Simulation summary

amorphous SiO2 with 4.1 OH per nm², reaction [C2H3O2]* + HfCp(NMe2)3 → NMe2* + [C2H3O2]Hf(C5H5)(NMe2)2 (HfCp(NMe2)3 = (cyclopentadienyl)tris(dimethylamido)hafnium) at a full inhibitor layer of acetic acid (bound by AcOH + OH* → C2H3O2* + H2O; 3.4 per nm²), 1.45 nm² cell
functional: rev-vdW-DF2//r2SCAN+rVV10
remark: not checked against measurements; an unconfirmed saddle; one patch of a glass that a learned potential made; the slab has a lower form
ETS − E(separated reactants): 0.34 eV
energy barrier with respect to the adsorbed state: 1.04 eV

amorphous Al2O3 with 7.2 OH per nm², reaction O-H* + MoO2Cl2 → O-MoO2Cl* + HCl at a full inhibitor layer of phenol (bound by phenol + OH* → C6H5O* + H2O; 3.6 per nm²), less one molecule per cell,, 1.11 nm² cell
functional: r2SCAN+rVV10
remark: not checked against measurements; one patch of a glass that a learned potential made; the slab has a lower form
ETS − E(separated reactants): -0.05 eV
energy barrier with respect to the adsorbed state: 1.02 eV
reaction energy to the adsorbed products, relative to the separated reactants: -0.46 eV
reaction energy including product desorption, relative to the separated reactants: -0.02 eV

a-Si3N4 surface bearing 4.3 NH2 groups and 4.3 NH groups per nm², reaction hexyne → C6H10* (in which the surface's Si-N bond parts; hexyne = 3-hexyne), 1.16 nm² cell
functional: ωB97M-V//r2SCAN+rVV10
remark: r2SCAN+rVV10 missed its lab check on barriers; its edge-sharing tetrahedra may be unusually reactive; one patch of a glass that a learned potential made; the reference surface relaxed to a lower form; the slab has a lower form; the surface rearranged as it relaxed
ETS − E(separated reactants): 1.37 eV

bare ruthenium(0001), reaction HfCp(NMe2)3 → C11H22HfN3* + H* (by C-H scission; HfCp(NMe2)3 = (cyclopentadienyl)tris(dimethylamido)hafnium) at a full inhibitor layer of trichloro(propyl)silane (bound by Si(nPr)Cl3 → SiC3H7Cl* + 2 Cl*; 1.3 per nm²), less one molecule per cell,, 1.57 nm² cell
functional: optB88-vdW//r2SCAN+rVV10
remark: not checked against measurements; the inhibitors move aside, over an unknown barrier
ETS − E(separated reactants): -2.49 eV
energy barrier with respect to the adsorbed state: 0.47 eV
increase in TS energy caused by the inhibitor, relative to the uninhibited surface, each at its best site: -0.32 eV
reaction energy to the adsorbed products, relative to the separated reactants: -3.33 eV

bare tungsten(110), reaction Ru(PhEt)(Et-chd) → C16H21Ru* + H* (by C-H scission; Ru(PhEt)(Et-chd) = (1-ethyl-1,4-cyclohexadiene)(ethylbenzene)ruthenium), 1.13 nm² cell
functional: r2SCAN+rVV10
remark: this method missed its lab check on barriers; crowded by its periodic images
ETS − E(separated reactants): -5.26 eV